{"formula": "ordered MgS₀.₅Se₀.₂₅Te₀.₂₅", "sg": "No. 156", "case": "-4.5% biaxial strain in (0001), no Poisson relaxation", "xc": "PBE", "remark": "doubtful", "low-frequency dielectric constant": 6.9}
{"formula": "Sr₂ScNbO₆", "sg": "No. 123", "xc": "rSCAN", "formation energy from the elements [eV/atom]": -3.33}
{"formula": "Sr₂ZrNbO₆", "sg": "No. 123", "xc": "PET-MAD-S 1.6 (machine-learned potential)", "volume per atom [Å^3/atom]": 13.7}
{"formula": "Cs2NaAuCl6", "sg": "I4/mmm", "case": "-1.2% biaxial strain in the (110) plane", "xc": "PBE+D3(BJ)", "strain energy per atom [meV/atom]": 1.083, "mean in-plane stress σ∥ (positive = tensile) [GPa]": -0.484}
{"formula": "CdHg2ZnTe4", "sg": "Pmm2", "xc": "r2SCAN", "distance from Hg to its farthest first-shell neighbor [Å]": 2.842}
{"formula": "brownmillerite Sr₂In₂O₅", "sg": "No. 46", "case": "ε = +1.6% along [100], all other strain components zero", "xc": "PBE", "remark": "doubtful", "hole conductivity effective mass (directional harmonic mean) [mₑ]": 0.784}
{"formula": "bismuth selenobromide (BiSeBr)", "sg": "No. 62", "xc": "HSE06@PBE", "calculated bandgap [eV]": 2.15, "expt.": "optical gap = 1.54 eV (light polarised E perpendicular to c)"}
{"formula": "Ga4B2N3Sb3", "sg": "Cm", "xc": "PET-MAD-S 1.6 (machine-learned potential)", "volume per atom [Å^3/atom]": 17.0}
{"formula": "Ga5AlP6", "sg": "P3m1", "xc": "PBE", "density [g/cm3]": 3.724, "mean nearest-neighbor separation [Å]": 2.383, "cell parameter a [Å]": 3.894, "length of lattice vector c [Å]": 19.06, "avg. NN distance at the P site (4 neighbors) [Å]": 2.384}
{"formula": "YAlN2", "sg": "P4/mmm", "xc": "GW (G0W0 from PBE)", "calculated bandgap [eV]": 1.20}
{"formula": "In₂GaPSb₂", "sg": "No. 119", "case": "[001] axis strained uniaxially by +1%", "xc": "r2SCAN", "wavenumber of the lowest-lying optical phonon at the Brillouin zone centre (negative if imaginary) [1/cm]": 48.38}
{"formula": "Al₃PAs₂", "sg": "No. 156", "case": "(0001)-plane biaxial strain: +1.5%", "xc": "SevenNet-l3i5 (machine-learned potential)", "volume per atom [Å^3/atom]": 22.9}